DFT results

formula	symmetry	system	method	result
BiGeSbTe4	-	2D form, ε_biax = +1% in plane	PBE	mean nearest-neighbour distance 3.020 Å; distance between the outermost atomic planes 11.15 Å; minimum first-shell coordination distance d$_{min}$ of Sb 3.035 Å; distance from Sb to its farthest first-shell neighbor 3.205 Å
tetragonal FeNiZnPb	P4mm, #99	on the lattice of FeNiHgPb	PBEsol	mean nearest-neighbour distance 2.618 Å; ⟨d$_{NN}$⟩ (Zn site, 8-fold coordination) 2.575 Å
ZrWB4	P-6m2	+1.8% shear strain between [1-100] and [0001]	PBE	mean nearest-neighbour distance 1.979 Å; minimum first-shell coordination distance d$_{min}$ of B 1.770 Å; distance from B to its farthest first-shell neighbor 1.866 Å
tetragonal Hf$_3$ZrO$_8$	I$\bar{4}$2m, #121	-3% uniaxial strain along [001], other dimensions held	PBEsol	mean nearest-neighbour distance 2.069 Å; minimum first-shell coordination distance d$_{min}$ of O 2.065 Å; distance from O to its farthest first-shell neighbor 2.558 Å
NiIBr	-	sheet, +1% biaxial strain in its plane	PBEsol	mean nearest-neighbour distance 2.590 Å; distance between the outermost atomic planes 2.829 Å; minimum first-shell coordination distance d$_{min}$ of I 2.652 Å; distance from I to its farthest first-shell neighbor 2.652 Å
trigonal MgCdNF	P3m1, #156	on the lattice of MgZnNF	PBEsol	mean nearest-neighbour distance 1.979 Å; mean first-shell distance ⟨R⟩ for the Cd site 2.050 Å
ZrPtS2Se2	P-3m1	+6.75% shear strain between [1-100] and [11-20]	PBE+D3(BJ)	mean nearest-neighbour distance 2.509 Å; minimum first-shell coordination distance d$_{min}$ of Se 2.474 Å; distance from Se to its farthest first-shell neighbor 2.699 Å
tetragonal Cu$_3$Se$_2$	P4mm, #99	on the lattice of Cu3Te2	r2SCAN	mean nearest-neighbour distance 2.503 Å; mean first-shell distance ⟨R⟩ for the Se site 2.638 Å
ZrWSSe3	P3m1	on the lattice of MoWSSe3	PBE+D3(BJ)	mean nearest-neighbour distance 2.544 Å; ⟨d$_{NN}$⟩ (Zr site, 6-fold coordination) 2.635 Å
CdScAlTe4	I-4	on the lattice of CdAlGaTe4	PBEsol	mean nearest-neighbour distance 2.668 Å; ⟨d$_{NN}$⟩ (Sc site, 4-fold coordination) 2.772 Å
hexagonal LiIr$_6$P$_4$	P$\bar{6}$m2, #187	on the lattice of LiCo6P4	PBE	mean nearest-neighbour distance 2.222 Å; mean first-shell distance ⟨R⟩ for the Ir site 2.405 Å
tetragonal Ga$_2$Al$_3$As$_5$	I$\bar{4}$m2, #119	+1.6% biaxial strain in the (001) plane, other dimensions held	PBE	mean nearest-neighbour distance 2.509 Å; minimum first-shell coordination distance d$_{min}$ of Ga 2.519 Å; distance from Ga to its farthest first-shell neighbor 2.519 Å
rhombohedral Ga$_3$Al$_2$P$_5$	R3m, #160	on the lattice of Ga3Al2As5	PBEsol	mean nearest-neighbour distance 2.451 Å; ⟨d$_{NN}$⟩ (P site, 4-fold coordination) 2.453 Å
tetragonal MgZnO$_2$	I4$_1$/amd, #141	+1% uniaxial strain along [100], other dimensions held	PBEsol	mean nearest-neighbour distance 2.103 Å; minimum first-shell coordination distance d$_{min}$ of Zn 2.118 Å; distance from Zn to its farthest first-shell neighbor 2.161 Å
hexagonal boron phosphide	P6$_3$mc, #186	on the lattice of BAs	PBEsol	mean nearest-neighbour distance 2.061 Å; ⟨d$_{NN}$⟩ (P site, 4-fold coordination) 2.068 Å
orthorhombic Cd$_4$SeTe$_3$	Pmm2, #25	-4.5% biaxial strain in the (100) plane, other dimensions held	r2SCAN	mean nearest-neighbour distance 2.672 Å; minimum first-shell coordination distance d$_{min}$ of Te 2.736 Å; distance from Te to its farthest first-shell neighbor 2.755 Å